Computed values

TmTl [Pm-3m], (100) surface, terminated by half a plane of Tm, with Tl beneath / r2SCAN / work function 2.93 eV